First-principles data

- isolated N adatom on Ir(110): PBEsol d$_{min}$(adatom–Ir) at the saddle point of the lowest-energy hopping path 1.67 Å, height above the topmost atom of the clean surface at the saddle point of the lowest-barrier hop 1.79 Å, q$_{Bader}$(TS), lowest-barrier hop -0.48 e, unsigned Hirshfeld spin moment of the adatom in the transition state for the easiest hop 0.00 Bohr magnetons